Calculated properties

With r2SCAN+rVV10, we obtain for CaPd2Bi3 in Pmc21 a Vzz at the Ca nucleus of 0.72 ×10²¹ V/m², a quadrupole asymmetry parameter for calcium of 0.03, a magnitude of the Ca quadrupole coupling constant of 0.707 MHz and a highest Ca NQR frequency of 0.151 MHz.